Ca-Y-Pt compound CaYPt2 [No. 123], +0.75% uniaxial strain along [001] | GGA-PBEsol (remark: doubtful) | mean Fermi velocity 6.902 10⁵ m/s
V2MoRu [Fm-3m] | LDA (remark: doubtful) | mean Fermi velocity 3.059 10⁵ m/s
Sr-Mg-Au-Ga compound SrMgAuGa [No. 160] | rVV10 (remark: doubtful) | mean Fermi velocity 4.361 10⁵ m/s
α-VIr [No. 65], -1.5% uniaxial strain along [100] | revTPSS | mean Fermi velocity 2.839 10⁵ m/s
L12 LaSn3 [Pm-3m] | SG4 | mean Fermi velocity 6.388 10⁵ m/s
Mg-Pt-Ag compound Mg2PtAg [No. 123] | HISS+SOC | mean Fermi velocity 10.04 10⁵ m/s
hafnium tantalum nitride (Hf2TaN) [No. 65] | HSE06 (remark: doubtful) | mean Fermi velocity 5.345 10⁵ m/s
hcp Ir [No. 194] | TPSS (remark: doubtful) | mean Fermi velocity 5.242 10⁵ m/s